With DFT-r2SCAN, we obtain for the (010) surface plane of Hf$_{2}$ZrCoCu$_{2}$Al$_{3}$ (space group Amm2) (5.6 Å film) a D(E) averaged from about 0.2 eV below to about 0.2 eV above E$_{F}$ of 0.704 states/eV per atom.
With DFT-HSE06, we obtain for the (101) surface of Co8Al (space group I4/mmm) (9.4 Å film) a theoretical bandgap energy of 0.0 eV.